crystal & space group & system & functional & volume [Å³/atom] \\
\hline
Fe6ZnGe & P4/mmm, #123 & (001) biaxial strain, ε = +0.8% & SevenNet-0 (machine-learned potential) & 12.3 \\
In5Ga2Sb3As4 & R3m, #160 & uniaxial strain ε = -2.4% along [0001] & r2SCAN+D3(BJ) & 28.8 \\
Nb3Cr & P4/mmm, #123 & - & HISS & 16.3 \\
W2MoS3Se3 & Cm, #8 & - & PET-OMAD-S+D3(BJ) (machine-learned potential) & 17.6 \\
Co8Al3C & P422, #89 & - & BEEF-vdW & 11.5 \\
HfIn3N4 & Pm-3m & -0.8% biaxial strain in the (110) plane & HSE06 & 12.6 \\
ZrIr2Zn & P4/mmm, #123 & - & SevenNet-0 (machine-learned potential) & 16.0 \\
VNO & I41md, #109 & - & PET-OMAD-S (machine-learned potential) & 10.7 \\